We ran HSE06 on W2IrCu (Cmmm) (remark: doubtful) and found that its mean Fermi velocity is 6.167 10⁵ m/s.
We ran rev-vdW-DF2 on CdSe (R3m) and found that its computed band gap is 0.40 eV. When CdSe (hexagonal, P63mc) is measured, the band gap is 1.7 eV.